pristine α-Al2O3(0001), surface Al atom (bonded to 5 O; 1.5 Å below the adsorbate-free surface's top heavy atom) beside reacted CF2 (split into CF (on Al and O) and F (on Al)), coverage 0.73 per nm²
functional: r2SCAN ΔSCF on r2SCAN+rVV10 geometries
remark: its lab check passed, but had no case like this; its calibration, in a metal, may not carry over; other products may be lower
Al 2p3/2 BE (vs. E_vac of the adsorbate-free surface, one-point calibration to experiment): 79.01 eV